Relaxed structures from a DFT study of these cases:
- C on Ga's site with added H near the interface of Al2O3 on cation-terminated In0.5Ga0.5As(001)
- C on Ga's site near the interface of Al2O3 on cation-terminated In0.5Ga0.5As(001)

They can include metastable forms and reference structures, such as a clean host or a free molecule. Learned potentials proposed many of the starting structures, and made any amorphous part.

A periodic cell (Al58As48CGa27H3In28O98), relaxed in r2SCAN:
263
Lattice="11.849 0 0 0 11.7451 0 0.4268 0.5867 31.418" pbc="T T T"
In 6.534 5.623 0.036
In 0.461 0.115 0.069
Ga 9.101 3.128 0.111
O 7.896 10.598 0.126
Ga 2.666 3.307 0.252
In 11.434 6.59 0.277
In 6.143 0.05 0.464
Ga 2.909 9.169 0.868
Ga 8.98 9.268 0.855
As 4.39 4.726 1.525
As 7.658 1.796 1.672
As 10.265 4.697 1.674
As 1.684 1.66 1.833
As 1.554 7.455 1.833
As 7.543 7.46 1.758
As 10.557 10.76 1.898
As 4.435 10.615 2.019
In 0.047 3.192 3.147
In 5.924 3.247 3.093
Ga 9.026 0.336 3.245
Ga 3.105 6.062 3.204
Ga 8.886 6.055 3.259
In 6.002 8.941 3.307
In 0.081 9.086 3.336
Ga 3.005 0.328 3.405
As 4.461 1.773 4.73
As 10.314 1.801 4.738
As 1.695 4.606 4.653
As 7.522 4.605 4.705
As 10.301 7.537 4.697
As 7.644 10.504 4.652
As 4.342 7.56 4.75
As 1.688 10.52 4.804
In 6.031 0.213 6.148
In 0.087 6.077 6.145
In 11.886 0.262 6.199
Ga 3.037 3.178 6.186
Ga 8.912 3.187 6.198
In 5.978 6.101 6.201
Ga 3.026 9.048 6.243
Ga 8.957 9.023 6.17
As 10.314 4.623 7.636
As 10.294 10.499 7.647
As 1.667 1.713 7.661
As 7.58 1.693 7.661
As 4.391 4.624 7.67
As 1.649 7.556 7.65
As 7.59 7.563 7.667
As 4.417 10.525 7.652
Ga 3.033 0.234 9.121
Ga 8.931 0.218 9.13
In 11.863 3.128 9.14
Ga 3.019 6.09 9.101
Ga 8.961 6.058 9.132
In 11.877 9.007 9.115
In 5.997 9.056 9.129
In 5.995 3.165 9.154
As 1.618 4.648 10.549
As 1.625 10.503 10.549
As 10.312 1.621 10.632
As 4.403 1.69 10.618
As 4.403 7.535 10.556
As 10.317 7.508 10.602
As 7.602 10.487 10.614
As 7.642 4.561 10.661
Ga 2.954 8.975 11.942
Ga 2.954 3.173 11.986
In 6.063 6.128 12.039
In 11.909 6.057 12.113
Ga 9.041 9.038 12.07
In 11.801 11.787 12.132
In 6.015 11.956 12.098
Ga 8.975 3.027 12.204
As 1.555 1.723 13.42
As 4.301 4.739 13.383
As 4.301 10.448 13.357
As 1.599 7.64 13.548
As 10.35 4.559 13.624
As 7.641 7.575 13.571
As 10.055 10.569 13.641
As 7.448 1.67 13.787
Ga 2.972 11.98 14.723
In 5.795 3.327 14.935
Ga 3.098 6.234 14.889
In 11.628 8.984 14.931
In 5.991 9.176 14.853
In 11.98 3.137 15.126
Ga 8.968 6.035 15.051
C 7.783 0.964 15.548
As 4.428 1.479 16.221
As 1.488 10.642 16.152
As 7.502 10.955 16.162
As 1.945 4.633 16.347
As 4.491 7.669 16.422
As 7.583 4.528 16.483
As 10.343 7.406 16.674
Ga 8.535 2.138 16.9
As 10.887 1.953 17.24
Ga 2.757 9.068 17.455
Ga 8.833 9.266 17.498
Ga 3.152 2.892 17.628
In 6.444 6.515 17.763
In 0.54 6.04 17.965
H 11.045 3.167 18.128
In 5.777 11.83 18.079
O 1.519 7.883 18.21
O 7.365 8.309 18.276
In 1.005 11.907 18.389
O 1.783 2.116 18.678
O 7.745 1.616 18.795
H 7.1 2.335 18.917
O 4.448 3.334 18.926
O 2.564 10.166 19.091
O 8.694 10.271 19.176
O 3.483 6.048 19.512
O 4.287 0.665 19.61
O 0.757 4.741 19.707
Al 1.119 8.633 19.726
Al 7.166 9.346 19.718
O 5.556 10.108 19.686
Al 4.684 4.858 19.762
O 6.169 5.873 19.772
O 11.332 9.327 19.77
Al 1.219 3.058 20.056
Al 10.198 10.732 20.139
O 11.791 11.709 20.145
Al 3.921 10.751 20.165
Al 4.431 2.26 20.539
O 12.018 7.207 20.615
Al 8.09 1.511 20.74
O 6.364 2.245 20.802
O 11.543 2.571 20.791
O 2.433 8.407 20.933
Al 3.229 6.87 20.982
O 9.637 0.585 21.06
O 2.671 3.02 21.077
Al 0.568 5.638 21.205
O 7.263 8.262 21.157
Al 6.283 6.752 21.346
O 8.647 3.16 21.41
O 4.861 4.055 21.356
Al 10.975 8.479 21.406
O 9.6 9.734 21.527
Al 11.498 0.929 21.678
Al 10.372 3.368 21.896
Al 6.755 3.728 21.861
O 3.222 10.689 21.851
O 7.402 11.941 21.866
O 2.225 5.724 21.965
O 4.655 6.983 22.003
O 4.381 1.263 22.148
O 11.028 5.016 22.145
O 7.02 5.469 22.327
O 1.323 1.012 22.41
Al 3.143 4.14 22.428
O 9.897 7.473 22.45
Al 8.479 8.634 22.513
O 0.386 9.188 22.484
Al 2.208 9.308 22.474
Al 6.052 1.087 22.595
Al 2.945 0.452 22.823
Al 9.042 11.478 22.777
O 10.907 11.534 23.076
O 11.065 2.389 23.213
O 6.603 2.703 23.291
Al 10.342 6.089 23.442
O 1.656 3.821 23.592
O 2.913 8.141 23.637
O 4.224 4.799 23.685
O 8.537 10.011 23.715
Al 1.117 2.136 23.807
Al 3.848 6.605 23.802
O 7.614 7.714 23.818
Al 11.867 10.308 23.843
O 8.882 1.196 23.894
Al 7.376 5.997 24.008
O 1.83 10.372 24.108
O 9.038 5.197 24.199
O 6.225 0.479 24.349
O 2.872 1.37 24.357
O 11.799 6.419 24.41
Al 7.388 1.802 24.568
Al 1.224 5.159 24.729
O 5.288 6.827 24.781
Al 10.359 1.684 24.854
Al 2.432 9.011 25.113
Al 8.181 8.956 25.119
O 12.141 1.478 25.213
Al 5.095 4.743 25.248
O 6.868 4.82 25.215
O 11.047 9.58 25.22
O 2.676 5.974 25.253
O 6.368 9.559 25.404
O 9.488 7.584 25.548
Al 8.597 4.156 25.691
Al 11.431 7.804 25.706
O 10.284 3.367 25.756
Al 6.112 11.251 25.838
Al 3.751 1.52 25.892
Al 5.412 8.18 25.931
O 7.872 2.54 26.038
O 4.685 3.086 25.954
O 9.779 0.511 26.235
O 1.269 8.335 26.22
O 3.75 8.79 26.238
O 1.068 4.332 26.297
O 4.61 11.839 26.519
O 8.615 9.716 26.705
Al 10.307 10.525 26.695
Al 0.779 1.065 26.828
O 4.573 5.394 26.924
Al 2.66 5.129 27.022
O 11.17 6.582 27.037
O 2.432 1.518 27.114
Al 11.454 3.677 27.077
Al 9.405 6.666 27.054
O 6.607 7.49 27.097
O 12.123 11.193 27.052
O 8.768 5.048 27.242
O 6.981 12.07 27.19
Al 8.497 1.288 27.342
Al 2.627 8.117 27.612
Al 4.898 3.688 27.731
O 11.578 2.078 27.851
O 1.948 6.47 27.983
Al 7.656 8.849 28.047
Al 5.635 6.351 28.149
O 3.142 3.829 28.202
O 10.85 9.458 28.201
O 4.945 2.107 28.448
Al 12.135 6.216 28.441
O 4.197 7.582 28.416
Al 5.451 12.121 28.351
O 8.839 2.671 28.514
O 6.312 4.628 28.472
O 8.891 7.47 28.469
O 6.082 9.725 28.451
Al 12.236 10.43 28.612
Al 8.055 4.226 28.716
O 11.776 4.503 28.675
O 1.984 9.546 28.691
Al 3.111 1.974 28.758
O 9.267 12.051 28.791
O 3.744 11.916 29.139
Al 10.582 1.422 29.213
Al 5.218 8.582 29.448
Al 10.02 8.482 29.461
O 8.469 9.515 29.519
O 11.46 7.191 29.675
O 11.767 11.781 29.713
O 6.208 7.127 29.763
Al 3.048 10.495 29.77
Al 8.107 11.174 29.784
O 6.552 12.048 29.825
O 1.735 2.139 29.902
Al 0.652 3.542 30.018
O 8.348 4.743 30.435
O 10.904 2.681 30.559
O 4.195 9.396 30.594
H 4.121 3.237 30.689
O 1.5 4.655 31.067
O 10.466 8.802 31.186
O 2.15 10.79 31.25

A periodic cell (Al58As48CGa27H3In28O98, charge +2), relaxed in HSE06:
263
Lattice="11.849 0 0 0 11.7451 0 0.4268 0.5867 31.418" pbc="T T T"
In 6.493 5.62 0.023
In 0.474 0.099 0.06
Ga 9.073 3.124 0.09
O 7.865 10.572 0.127
Ga 2.648 3.288 0.237
In 11.41 6.58 0.27
In 6.131 0.022 0.473
Ga 2.898 9.139 0.831
Ga 8.953 9.246 0.841
As 4.392 4.688 1.53
As 7.651 1.769 1.667
As 10.26 4.675 1.664
As 1.681 1.635 1.831
As 1.541 7.433 1.82
As 7.526 7.426 1.759
As 10.55 10.735 1.881
As 4.428 10.571 2.012
In 5.93 3.21 3.08
In 11.889 3.169 3.122
Ga 9.021 0.312 3.228
Ga 3.099 6.034 3.182
Ga 8.883 6.021 3.244
In 5.99 8.903 3.294
In 0.073 9.065 3.308
Ga 3.007 0.29 3.389
As 1.692 4.572 4.64
As 7.636 10.464 4.642
As 4.473 1.731 4.721
As 10.323 1.774 4.729
As 7.528 4.561 4.7
As 4.341 7.521 4.75
As 10.309 7.507 4.681
As 1.683 10.481 4.793
In 6.027 0.162 6.131
In 0.098 6.054 6.113
Ga 8.957 8.981 6.139
In 11.892 0.232 6.162
Ga 3.046 3.141 6.155
Ga 8.927 3.155 6.189
In 5.977 6.049 6.168
Ga 3.016 9.003 6.227
As 7.59 1.636 7.646
As 1.682 1.665 7.64
As 10.344 4.607 7.634
As 7.594 7.502 7.644
As 10.321 10.45 7.618
As 4.399 4.584 7.661
As 1.652 7.506 7.664
As 4.409 10.473 7.653
Ga 3.023 0.182 9.109
In 6 3.106 9.103
In 11.936 3.131 9.089
Ga 3.031 6.037 9.102
Ga 8.981 6.038 9.114
In 5.962 8.947 9.078
In 11.884 8.973 9.095
Ga 8.955 11.895 9.075
As 10.364 1.604 10.541
As 7.568 10.41 10.529
As 4.401 1.655 10.594
As 7.643 4.513 10.611
As 1.661 4.6 10.601
As 4.411 7.457 10.597
As 10.329 7.501 10.629
As 1.623 10.441 10.582
Ga 9.033 3.008 12.05
Ga 3.024 3.124 12.03
In 6.063 6.008 12.043
Ga 2.974 8.919 11.972
Ga 8.866 8.93 12.014
In 5.988 11.87 11.981
In 11.928 6.03 12.103
In 11.889 11.902 12.077
As 4.376 10.369 13.376
As 7.735 1.384 13.539
As 1.643 1.678 13.513
As 4.501 4.507 13.51
As 10.087 10.502 13.507
As 10.361 4.494 13.576
As 7.615 7.455 13.597
As 1.618 7.574 13.582
C 8.861 11.74 14.565
Ga 3.033 11.842 14.767
Ga 3.188 6.121 14.896
In 6.086 9.146 14.903
In 6.062 2.955 14.995
Ga 9.051 5.978 15.045
In 11.662 8.943 15.042
H 9.573 0.614 15.115
In 11.948 3.094 15.108
As 7.746 10.89 16.028
As 1.482 10.615 16.212
As 4.515 1.312 16.347
As 1.979 4.518 16.315
As 4.496 7.655 16.408
As 7.581 4.529 16.545
As 10.382 7.329 16.702
As 10.838 1.827 17.186
Ga 2.8 9.055 17.517
Ga 8.847 9.181 17.462
Ga 8.6 2.558 17.644
Ga 3.196 2.829 17.683
In 6.382 6.534 17.809
In 0.69 5.96 17.966
H 11.161 3.026 18.065
O 1.498 7.883 18.223
O 7.37 8.296 18.282
In 5.989 0.458 18.367
In 1.178 11.796 18.527
O 1.768 2.079 18.679
O 7.786 1.492 18.907
O 4.438 3.365 18.952
O 2.834 10.276 18.988
O 8.763 10.24 19.085
O 3.437 6.056 19.513
O 5.761 10.363 19.607
O 4.302 0.783 19.667
O 0.73 4.717 19.709
Al 7.254 9.375 19.71
Al 4.645 4.877 19.798
O 6.127 5.893 19.781
Al 0.964 8.435 19.771
O 11.316 9.314 19.796
Al 1.207 3.029 20.072
Al 10.193 10.743 20.143
O 11.787 11.712 20.143
Al 4.051 10.85 20.166
Al 4.419 2.319 20.645
O 11.901 7.14 20.637
Al 8.052 1.526 20.762
O 11.52 2.573 20.79
O 6.322 2.245 20.897
O 2.358 8.403 20.867
Al 3.18 6.872 20.994
O 9.625 0.58 21.067
O 2.651 3.039 21.093
O 7.213 8.29 21.145
Al 0.509 5.587 21.234
O 8.628 3.173 21.408
O 4.828 4.078 21.384
Al 6.253 6.769 21.361
Al 10.908 8.48 21.445
O 9.535 9.711 21.478
Al 11.479 0.932 21.704
O 3.254 10.68 21.803
Al 10.345 3.352 21.918
Al 6.755 3.74 21.906
O 7.392 11.964 21.901
O 2.17 5.722 21.953
O 4.616 6.996 21.98
O 4.356 1.259 22.214
O 10.975 5 22.176
O 6.985 5.49 22.342
O 1.319 1.007 22.409
Al 2.191 9.317 22.417
Al 3.095 4.162 22.457
O 9.847 7.478 22.469
Al 8.435 8.647 22.522
O 0.364 9.17 22.474
Al 6.043 1.123 22.631
Al 9.023 11.506 22.796
Al 2.923 12.152 22.863
O 10.893 11.506 23.046
O 11.058 2.36 23.205
O 6.605 2.73 23.34
Al 10.29 6.102 23.477
O 1.629 3.826 23.6
O 2.889 8.145 23.581
O 4.193 4.818 23.695
O 8.537 10.02 23.706
Al 1.116 2.126 23.819
Al 3.828 6.621 23.833
O 7.583 7.74 23.823
Al 11.861 10.306 23.827
O 8.887 1.211 23.913
Al 7.305 6.031 24.043
O 1.845 10.394 24.032
O 8.98 5.222 24.219
O 6.229 0.496 24.376
O 2.836 1.353 24.383
O 11.772 6.424 24.405
Al 7.394 1.807 24.597
Al 1.199 5.178 24.736
O 5.298 6.858 24.756
Al 10.344 1.716 24.891
Al 2.429 9.021 25.06
Al 8.179 8.977 25.122
O 12.122 1.502 25.223
O 6.83 4.825 25.232
O 2.651 6.005 25.238
O 11.052 9.599 25.212
Al 5.07 4.709 25.25
O 6.374 9.586 25.417
O 9.487 7.599 25.532
Al 8.572 4.18 25.704
Al 11.424 7.824 25.697
O 10.277 3.403 25.754
Al 3.729 1.518 25.913
Al 5.417 8.203 25.928
Al 6.112 11.271 25.867
O 4.655 3.08 25.962
O 7.878 2.558 26.05
O 1.27 8.36 26.174
O 3.745 8.812 26.179
O 9.771 0.537 26.258
O 1.059 4.358 26.301
O 4.609 11.856 26.54
O 8.627 9.733 26.697
Al 10.309 10.546 26.695
Al 0.762 1.091 26.838
O 4.55 5.4 26.901
Al 2.646 5.148 27.025
O 11.165 6.611 27.031
Al 9.399 6.689 27.044
O 12.111 11.217 27.044
O 2.415 1.527 27.131
Al 11.443 3.704 27.083
O 6.617 7.499 27.078
O 8.755 5.076 27.245
O 6.975 12.098 27.212
Al 8.491 1.317 27.37
Al 2.626 8.145 27.567
Al 4.874 3.705 27.734
O 11.566 2.106 27.858
O 1.944 6.506 27.963
Al 7.67 8.865 28.04
Al 5.632 6.363 28.117
O 3.124 3.852 28.205
O 10.858 9.476 28.195
O 4.206 7.612 28.347
Al 12.135 6.242 28.43
Al 5.443 12.162 28.366
O 4.926 2.136 28.465
O 8.811 2.703 28.519
O 6.291 4.647 28.452
O 8.894 7.49 28.462
O 6.104 9.723 28.452
Al 0.393 10.446 28.596
Al 8.029 4.249 28.714
O 11.778 4.53 28.675
O 1.992 9.572 28.65
Al 3.098 1.993 28.769
O 9.256 12.088 28.82
O 3.743 11.938 29.149
Al 10.593 1.427 29.221
Al 5.215 8.583 29.416
Al 10.027 8.496 29.451
O 8.487 9.536 29.504
O 11.473 7.212 29.671
Al 3.051 10.502 29.745
O 11.777 11.793 29.705
O 6.171 7.115 29.753
Al 8.09 11.184 29.78
O 6.538 12.061 29.839
O 1.722 2.151 29.912
Al 0.637 3.553 30.017
O 8.306 4.749 30.444
O 10.886 2.697 30.552
O 4.182 9.385 30.561
H 4.118 3.229 30.679
O 1.484 4.645 31.084
O 10.44 8.773 31.19
O 2.149 10.777 31.227

A periodic cell (Al58As48CGa27H3In28O98, charge +1, net moment 1 μB), relaxed in HSE06:
263
Lattice="11.849 0 0 0 11.7451 0 0.4268 0.5867 31.418" pbc="T T T"
In 6.513 5.637 0.026
In 0.496 0.104 0.068
Ga 9.089 3.135 0.081
O 7.874 10.583 0.126
Ga 2.664 3.307 0.24
In 11.418 6.611 0.273
In 6.146 0.051 0.461
Ga 2.928 9.164 0.843
Ga 8.973 9.271 0.845
As 4.401 4.731 1.534
As 7.652 1.81 1.66
As 10.264 4.708 1.661
As 1.689 1.669 1.838
As 1.549 7.473 1.826
As 7.536 7.463 1.762
As 10.56 10.775 1.886
As 4.441 10.623 2.014
In 0.057 3.224 3.121
In 5.944 3.265 3.09
Ga 9.031 0.374 3.222
Ga 3.113 6.089 3.188
Ga 8.901 6.074 3.25
In 6.014 8.965 3.295
In 0.097 9.117 3.32
Ga 3.023 0.346 3.399
As 1.693 4.643 4.639
As 7.641 10.553 4.635
As 4.479 1.8 4.731
As 10.321 1.85 4.723
As 7.535 4.633 4.71
As 4.349 7.597 4.743
As 10.317 7.577 4.688
As 1.696 10.549 4.805
In 6.042 0.247 6.15
In 0.111 6.131 6.127
Ga 8.977 9.094 6.13
In 11.89 0.312 6.156
Ga 3.047 3.223 6.157
Ga 8.943 3.243 6.204
In 5.993 6.147 6.172
Ga 3.043 9.084 6.242
As 1.657 1.763 7.626
As 4.396 4.685 7.642
As 7.591 7.658 7.617
As 10.332 10.548 7.633
As 7.611 1.723 7.659
As 10.343 4.714 7.655
As 1.658 7.605 7.666
As 4.427 10.564 7.674
Ga 2.995 0.28 9.087
Ga 8.982 0.259 9.115
In 6.01 3.219 9.08
In 11.921 3.213 9.117
Ga 3.041 6.142 9.102
Ga 8.99 6.237 9.082
In 6.012 9.084 9.138
In 11.911 9.084 9.118
As 4.367 1.774 10.518
As 7.604 4.755 10.505
As 10.348 1.716 10.608
As 1.653 4.713 10.58
As 4.415 7.583 10.589
As 7.631 10.538 10.617
As 1.621 10.568 10.608
As 10.34 7.658 10.659
In 5.955 0.277 11.938
Ga 8.996 3.307 11.935
Ga 3.035 3.244 11.994
Ga 3 9.042 11.991
In 6.042 6.148 12.073
In 11.933 6.146 12.104
In 11.901 0.269 12.163
Ga 8.949 9.096 12.161
As 7.321 2.083 13.224
As 4.442 10.47 13.381
As 1.716 1.794 13.495
As 4.402 4.68 13.498
As 10.374 4.603 13.556
As 7.682 7.521 13.603
As 1.652 7.65 13.573
As 10.311 10.55 13.774
H 8.773 0.688 14.44
Ga 3.115 11.971 14.756
Ga 3.049 6.135 14.946
In 6.157 9.2 14.889
In 11.905 3.09 15.069
In 5.927 3.269 15.083
Ga 9.066 6.022 15.097
C 9.3 11.716 15.082
In 11.852 8.94 15.172
As 1.678 10.664 16.241
As 7.834 10.854 16.176
As 10.316 1.233 16.337
As 4.588 7.597 16.343
As 4.537 1.439 16.352
As 1.752 4.638 16.462
As 7.691 4.504 16.573
As 10.432 7.359 16.741
Ga 2.974 9.018 17.444
Ga 8.856 9.097 17.504
Ga 3.073 2.875 17.652
In 6.454 6.449 17.799
Ga 8.893 2.601 17.865
In 0.473 0.406 18.04
O 1.577 7.975 18.151
In 6.065 0.461 18.339
In 0.583 6.144 18.314
O 7.372 8.228 18.307
O 1.592 2.108 18.575
H 9.98 3.332 18.71
O 7.852 1.446 18.934
O 4.343 3.332 18.942
O 2.858 9.996 19.101
O 8.793 10.157 19.112
O 3.376 6.013 19.517
O 4.313 0.721 19.615
Al 1.388 8.945 19.596
O 5.781 10.327 19.601
Al 7.256 9.319 19.72
O 0.746 4.611 19.777
Al 4.593 4.838 19.788
O 6.078 5.846 19.773
O 11.55 9.343 19.826
O 11.671 11.775 19.95
Al 1.171 2.941 20.082
Al 10.229 10.64 20.137
Al 4.06 10.803 20.15
O 11.862 6.967 20.465
Al 4.394 2.256 20.604
Al 8.049 1.472 20.764
O 11.493 2.499 20.83
O 6.305 2.204 20.88
Al 3.133 6.804 21.008
O 2.319 8.317 20.954
O 9.604 0.483 21.118
O 2.629 2.933 21.089
O 7.225 8.222 21.147
Al 0.494 5.514 21.258
Al 6.235 6.718 21.35
Al 11.056 8.337 21.332
O 4.787 4.022 21.37
O 9.638 9.522 21.392
O 8.61 3.102 21.464
Al 11.453 0.851 21.652
O 3.24 10.623 21.798
Al 10.33 3.287 21.95
Al 6.744 3.685 21.897
O 7.377 11.931 21.923
O 2.157 5.656 21.996
O 4.593 6.926 21.977
O 4.344 1.197 22.185
O 10.992 4.911 22.232
O 6.97 5.436 22.332
O 1.286 0.924 22.39
Al 3.095 4.082 22.446
O 9.936 7.383 22.449
Al 8.535 8.547 22.47
O 0.385 9.049 22.514
Al 2.201 9.25 22.467
Al 6.022 1.082 22.626
Al 9.017 11.492 22.811
Al 2.907 12.102 22.831
O 10.901 11.427 23.015
O 11.042 2.308 23.248
O 6.576 2.687 23.341
Al 10.312 6.036 23.493
O 1.637 3.745 23.608
O 2.924 8.098 23.625
O 8.585 9.953 23.642
O 4.194 4.754 23.691
Al 1.079 2.056 23.797
Al 3.84 6.558 23.809
O 7.633 7.682 23.797
Al 11.848 10.217 23.808
O 8.881 1.159 23.95
Al 7.313 5.981 24.026
O 1.835 10.33 24.051
O 8.982 5.171 24.228
O 6.215 0.461 24.383
O 2.829 1.285 24.364
O 11.788 6.359 24.435
Al 7.377 1.775 24.597
Al 1.216 5.108 24.729
O 5.313 6.811 24.734
Al 10.342 1.687 24.917
Al 8.205 8.936 25.076
Al 2.439 8.976 25.087
O 12.12 1.459 25.237
Al 5.068 4.667 25.245
O 6.829 4.785 25.23
O 2.665 5.938 25.244
O 11.059 9.555 25.228
O 6.388 9.547 25.386
O 9.501 7.559 25.529
Al 8.566 4.148 25.713
Al 11.437 7.771 25.698
O 10.27 3.368 25.787
Al 3.726 1.473 25.89
Al 5.428 8.162 25.894
Al 6.118 11.228 25.867
O 4.65 3.041 25.965
O 7.872 2.523 26.052
O 1.279 8.315 26.2
O 3.76 8.762 26.206
O 9.779 0.506 26.285
O 1.063 4.313 26.31
O 4.615 11.822 26.543
O 8.627 9.699 26.669
Al 10.318 10.509 26.69
Al 0.769 1.056 26.842
O 4.555 5.369 26.903
Al 2.646 5.113 27.02
O 11.162 6.581 27.049
Al 9.399 6.664 27.046
O 2.423 1.494 27.124
Al 11.45 3.672 27.095
O 6.597 7.477 27.081
O 12.124 11.183 27.056
O 8.738 5.059 27.249
O 6.983 12.059 27.216
Al 8.49 1.296 27.379
Al 2.631 8.103 27.588
Al 4.875 3.677 27.735
O 11.581 2.075 27.874
O 1.944 6.463 27.975
Al 7.659 8.849 28.018
Al 5.62 6.343 28.126
O 3.126 3.819 28.207
O 10.849 9.463 28.204
Al 12.134 6.216 28.444
O 4.192 7.571 28.397
O 6.088 9.711 28.433
Al 5.443 12.129 28.356
O 4.934 2.108 28.471
O 8.784 2.69 28.526
O 6.279 4.63 28.473
O 8.887 7.479 28.455
Al 0.395 10.417 28.607
Al 8.018 4.24 28.718
O 11.777 4.505 28.685
O 1.991 9.536 28.674
Al 3.105 1.965 28.757
O 9.261 12.082 28.841
O 3.74 11.913 29.141
Al 10.616 1.393 29.238
Al 10.012 8.486 29.449
Al 5.219 8.571 29.419
O 8.468 9.523 29.494
O 11.464 7.197 29.678
Al 3.053 10.482 29.75
O 11.791 11.766 29.721
O 6.193 7.115 29.753
Al 8.088 11.172 29.78
O 6.533 12.038 29.838
O 1.739 2.134 29.918
Al 0.652 3.537 30.019
O 8.319 4.759 30.442
O 10.899 2.682 30.559
O 4.2 9.384 30.573
H 4.145 3.255 30.694
O 1.495 4.641 31.077
O 10.446 8.795 31.181
O 2.167 10.783 31.237
